First-principles data

[ωB97M-V/C-PCM//B3LYP-D4] OH⁻-mediated Si–O bond scission in the SiO2 model cluster SiF3-OSiH3 in water, extra explicit waters: 4, etchant: 1 M, mechanism: associative (remark: this method missed its lab check; the change with temperature is unreliable): decadic logarithm of the Eyring–Polanyi rate per bond in s⁻¹ at 80 °C with etchant at 1 mol dm⁻³ = 2.7
[ωB97M-V/C-PCM//B3LYP-D4] HF2⁻-mediated Si–O bond scission in the SiO2 model cluster Si(OSiH3)(OH)2-OSiH3 in water, extra explicit waters: 2, etchant: 1 M, mechanism: associative (remark: this method missed its lab check; the change with temperature is unreliable): decadic logarithm of the Eyring–Polanyi rate per bond in s⁻¹ at 80 °C with etchant at 1 mol dm⁻³ = 4.9